We ran r2SCAN ΔSCF on r2SCAN+rVV10 geometries on a C atom (in C3H9O4Si; bonded to 3 H and Si) of the adsorbed product of the step O-SiHMe(OEt)* + O3 → O-SiMe(OEt)(OOOH)* (earlier: SiHMe(OEt)2 binds at O-H and loses OEt as EtOH) on hydroxylated α-cristobalite SiO2(101) (single silanols, 4.9 OH/nm²) (coverage 0.61 per nm²) (remark: not checked against measurements; the product may have lower forms) and found that its core-level C 1s binding-energy shift (relative to C bonded to 3 H and Si in gaseous SiHMe(OEt)2) is 0.39 eV, its initial-state part of the C 1s shift (relative to C bonded to 3 H and Si in gaseous SiHMe(OEt)2) is 0.90 eV and its final-state (screening) part of the C 1s shift (relative to C bonded to 3 H and Si in gaseous SiHMe(OEt)2) is -0.51 eV.
We ran r2SCAN on oxygen interstitial near the heterointerface of an amorphous Al2O3 film on amorphous InGa3Zn2O8 (5.8 Å into the amorphous InGa3Zn2O8 from interface 1, bonded to 1 O at charge +2, bonded to 1 Ga + 2 In + 1 Zn at charge -2, Fermi level at the VBM of amorphous InGa3Zn2O8, against O2 molecules) (remark: one site in one model; the defect moves or rebonds away from this site; not checked against measurements) and found that its E_form(q = 0) is 0.79 eV.
When the reaction of Ta(CH3)Cl4 with HCl to form TaCl5 and CH4 in the gas phase is calculated with ωB97M-V//ωB97X-D3(BJ), the Eckart tunneling coefficient of the highest-lying transition state at 100 °C is 1.2, the Eckart tunneling coefficient of the highest-lying transition state at 200 °C is 1.1, the Eckart tunneling coefficient of the highest-lying transition state at 300 °C is 1.1 and the Eckart tunneling coefficient of the highest-lying transition state at 400 °C is 1.1.
When the gas-phase dissociative ionization e⁻ + BMe3(SMe2) → BMe3 + Me2S⁺ + 2 e⁻ is calculated with PBE0-D3(BJ)//ωB97X-D3(BJ) (remark: not checked against measurements), the thermochemical onset at 0 K is 8.81 eV.
We ran RPBE//rev-vdW-DF2 on *MoHF4 + *H → *MoF4 + *H2 on Mo(110) (remark: only an estimate, as no saddle converged; the top lies below the separated reactants or products) and found that its ΔE‡ from the separately adsorbed reactants is 0.50 eV.
When a Si atom (bonded to 3 O at 1.62 Å and 1 N at 1.67 Å; bonded to the added N; 3.2 Å into the amorphous SiO2 from the interface) at an O vacancy with added N (charge -1; 1.7 Å into the amorphous SiO2 from the interface) in a stack of amorphous SiO2 on amorphous InGaZnO4 (model 2) is calculated with HSE06 (remark: one small model of the interface), the ground-state intrinsic atomic orbital (IAO) charge on the silicon atom is 1.73 e.
We ran HSE06 ΔSCF on r2SCAN+rVV10 geometries on a C atom (bonded to H and 2 C) of intact adsorbed hexafluoroacetylacetone (enol) on clean AlN(10-10) slab (coverage 1.08 per nm²) (remark: not checked against measurements; at best metastable, as a reacted form is lower) and found that its C 1s core-level shift (CLS) referenced to C bonded to H and 2 C atoms in gas-phase hexafluoroacetylacetone (Hhfac) is -2.15 eV.
When an O atom (neighbours Ga at 1.85 Å (which has 3 O), Ga at 1.90 Å (4 O), Ga at 1.90 Å (4 O); 1.91 Å from the defect) at an O vacancy holding one H (charge +1; as H on metal; the missing O was bonded to 3 Ga; nearest metals Ga at 1.8 Å, Ga at 1.9 Å, Ga at 2.5 Å, Zn at 3.4 Å and Zn at 3.6 Å) in amorphous Ga-Zn oxide (Ga:Zn = 1:2) is calculated with LAK ΔSCF on r2SCAN geometries (remark: not checked against measurements; a learned potential made the glass; includes a lasting rearrangement of the glass; without the cell's charged background, about 0.2 eV higher per unit of positive charge), the O 1s XPS binding energy shift vs. the mean over O atoms in the defect-free film is 0.94 eV.
We ran transition-state theory on PBEsol on a single adatom of Sn at a step of type A (square microfacet) on Hf(0001) (remark: the same calculation in r2SCAN+rVV10 missed its lab check on barriers; the prefactor is assumed, and may be tenfold off) and found that its exchange rate per path for step descent at 25 °C is 1.2e+08 s⁻¹, its exchange rate per path for step descent at 100 °C is 7.9e+08 s⁻¹, its exchange rate per path for step descent at 250 °C is 7.2e+09 s⁻¹ and its exchange rate per path for step descent at 400 °C is 2.4e+10 s⁻¹.
We ran LAK on r2SCAN geometries on an O atom (bonded to 2 In and 1 Ga; 2.95 Å from the defect) at an O vacancy (charge 0; the missing O was bonded to 3 In; nearest metals In at 1.6 Å, In at 1.8 Å, In at 2.3 Å, Ga at 3.6 Å and In at 3.8 Å) in amorphous In-Ga oxide (In:Ga = 3:1) (remark: such values missed their lab check; a learned potential made the glass) and found that its oxygen-17 quadrupolar coupling C_Q is 5.84 MHz.
When a single Ta adatom on monolayer MoSe2 is calculated with HSE06//r2SCAN+rVV10 (remark: the same calculation in r2SCAN+rVV10 missed its lab check on barriers; the adatom is metastable, as it's lower once it enters or rearranges the surface; it may sink or react before it hops), the ΔE_hop, easy direction is 0.714 eV.
When a C dangling bond (backed by three Si, a C adatom over a second-layer C) with added H near the interface of nitrided SiO2 on the polar faces of 4H-SiC (0.4 Å into the amorphous SiO2 from interface 1, the Si face, (0001), of 4H-SiC against nitrided SiO2) is calculated with HSE06 (remark: one site in one model; a lower structure may be missing; a nearby site is lower; a lower state of another sort isn't counted; this method missed its lab check), the E_bind relative to an isolated H atom (Fermi energy at the 4H-SiC VBM, positive for exothermic binding) is 2.38 eV.
When BaTiO3 (perovskite, 8 f.u. cell, 1 La in place of Ba, 1 Al in place of Ti) (one quasi-random cell, stress-free, space group R3m, pseudocubic axes a ≤ b ≤ c) is calculated with PBEsol (remark: not checked against measurements; includes local shifts around the defects), the mean polar displacement Δ_Ti along a is 0.060 Å, the average b-axis polar displacement of titanium atoms is 0.060 Å and the average polar displacement of Ti along c is 0.060 Å.
When the Mg–vacancy complex (MgHf–VO) in hafnium dioxide in Pca2_1, no. 29 (charge -1, spin 1/2, on the O site with 3 Hf at a mean 2.10 Å, about C1 symmetry, nucleus: Hf with 6 O at 2.01 to 2.23 Å, 3.56 Å from the atom with the most spin) is calculated with HSE06 (remark: the electron may be partly the host's own), the local spin population from Voronoi analysis is 0.204 electrons, the integrated s spin density inside the atomic PAW sphere is 0.003 electrons, the spin-up minus spin-down p occupation in the atom's PAW sphere is 0.006 electrons and the d-projected spin magnetization within the atom's PAW sphere is 0.078 electrons.
We ran r2SCAN on Si_i diffusion in tantalum mononitride in P-62m, no. 189 and found that its Q_Bader(Si), lowest-energy state is 0.03 e, its magnetic moment of the silicon atom in the minimum-energy configuration is 0 μB, its relaxation volume Ω_rel of the lowest-energy state is 17.8 Å3, its minimum Si-N distance in the ground state is 1.97 Å and its minimum Si-Ta distance in the ground state is 2.27 Å.
When the band of the antisymmetric N-H stretch of weakly hydrogen-bonded NH2 bonded to Hf and Si (one mode per cell) at the reacting site before the step N-H* + N-HfCl3* → (N)2HfCl2* + HCl (earlier: HfCl4 binds at N-H and loses Cl as HCl) on β-Si3N4(0001) with 6.0 NH2/nm² and 6.0 NH/nm² (1.5 nm² cell) is calculated with PBEsol (remark: not checked against measurements), the IR band intensity per simulation cell (electric field along the surface normal) is 13 km/mol.
We ran PBEsol on rescaled r2SCAN geometries on the Mn_Cu–Cl_Cu defect pair in copper in Fm-3m, no. 225 (108-site supercell, 2.45 Å apart, on lattice sites 2.53 Å apart, sharing 4 host neighbours) (remark: the same calculation in r2SCAN missed its lab check on indium's pairs in Cu and Ag) and found that its binding energy of the complex (positive if association is favoured) is 0.062 eV.
When the reaction P-O + CH3OH → P-OCH3 + H-O of one molecule with one P-O bond in PSG with a cation fraction P/(P + Si) of 1/9 (model Si32P4O74) (at one 1.58 Å bond picked for a low transition state, with the attacked P bonded to 4 O, and the leaving O to 1 P and 1 Si at an angle of 137° to the bond) is calculated with rev-vdW-DF2 on r2SCAN+rVV10 geometries (remark: the same calculation in r2SCAN+rVV10 missed its lab check on reaction energies; the glass is a bond-switching model), the reaction energy ΔE referenced to the isolated molecule and the bare glass, negative if favorable is -0.17 eV.
We ran rev-vdW-DF2 on the bond-breaking step N2H4* → NH2NH* + hydrogen adatom on iridium (111) with a preadsorbed PF3 density of 2.9 nm⁻² (1.03 nm² cell) (remark: this method missed its lab check on clean surfaces' barriers; any barrier to entering the layer is left out) and found that its transition-state energy referenced to the vapour-phase reactant is -1.01 eV.
When scission of surface-bound COH into surface-bound OH and a carbon adatom on the Al/Ru termination of RuAl(110) is calculated with r2SCAN+rVV10//rev-vdW-DF2 (remark: not checked against measurements; the slab's lower magnetic state isn't used), the energy of reaction with all species adsorbed separately is -0.54 eV.
We ran PBEsol on rescaled r2SCAN geometries on cleavage fracture on (001) planes in tantalum monophosphide in I4_1md, no. 109 (NbAs-type structure, cut between atomic planes 1.90 Å apart, with Ta outermost on one side and P on the other) (remark: not checked against measurements; may be of another magnetic state; the clean faces are a reconstruction, which may need heat to form) and found that its work of cleavage into two relaxed (1×1) surfaces is 3.88 J/m^2.
We ran r2SCAN+rVV10 on the band of the Ru-F stretch of F bonded to Ru and W (2 modes per cell) at the reacting site after the step WF4* → WF3* + F* (earlier: WF6 dissociates at its bond to F, then the fragment gives F to the face) on clean Ru(0001) (1.0 nm² cell) (remark: such values missed their lab check in r2SCAN+rVV10; the product may have lower forms) and found that its ω_harm (intensity-weighted mean) is 329 cm⁻¹.
When one Ar atom on free-standing monolayer 1H-WS2 with a vacancy of one W and three of its S neighbours (cut from the upper face) (at the transition state for passing through) is calculated with r2SCAN+rVV10 (remark: the defect has reconstructed, with an atom moved to another site), the frozen-sheet ν̃_harm of the highest guest mode is 248 cm⁻¹ and the frozen-sheet ν̃_harm of the 2nd highest guest mode is 185 cm⁻¹.
We ran RPBE//rev-vdW-DF2 on the reaction CH3NC(CH2)NCH2* → CH3NC(CH2)N* + CH2* on Al/Cu-terminated θ-CuAl2(101) (remark: not checked against measurements) and found that its energy of reaction with all species adsorbed separately is -0.17 eV.